Q: What does r2SCAN+rVV10 give for NiCo3Si4 [#146] (remark: doubtful: it includes the strain energy of another functional's geometry)?
A: The enthalpy of formation is -0.51 eV/atom.

Task: estimate the SevenNet-0 (machine-learned potential) result for ZrTi3S8 [R-3m].
Answer: enthalpy of formation -1.33 eV/atom

Measurements on AlAs (F-43m) find a formation enthalpy of -28 kcal/mol.
Task: estimate the vdW-DF3-opt1 result for AlAs.
Answer: enthalpy of formation -0.51 eV/atom

Q: What does hybrid DFT (HSE06) give for IrNiGe [#129]?
A: The enthalpy of formation is -0.21 eV/atom.

Task: estimate the hybrid DFT (HSE06) result for TaV2Mo5 [I4/mmm].
Answer: enthalpy of formation -0.13 eV/atom

Task: estimate the WC result for LaAuTe [#129] (remark: doubtful: it includes the strain energy of another functional's geometry).
Answer: enthalpy of formation -1.08 eV/atom

Q: What does vdW-DF2 give for SrMg2Se3 [#71]?
A: The enthalpy of formation is -1.63 eV/atom.

Q: What does DFT-PBEsol give for YZrZn6 [#187]?
A: The enthalpy of formation is -0.30 eV/atom.

Task: estimate the DFT-PBEsol result for LaYCu2Se4 [#164].
Answer: enthalpy of formation -1.05 eV/atom

Q: What does rev-vdW-DF2 give for K2Ca2SbBi [P4mm]?
A: The enthalpy of formation is -0.78 eV/atom.

Task: estimate the DFT (r2SCAN) result for YIn2AlN4 [Pmm2].
Answer: enthalpy of formation -0.80 eV/atom

Q: What does PET-OMat-S+D3(BJ) (machine-learned potential) give for BiSb3S4Te2 [#8]?
A: The enthalpy of formation is -0.31 eV/atom.